Calculated properties

We ran DFT-HSE06 on orthorhombic TlInCdGeSe4 [I222] and found that its volume per atom is 27.9 Å³/atom.
We ran DFT-HSE06 on RbBa2TaO5 [Immm] and found that its volume per atom is 17.7 Å³/atom.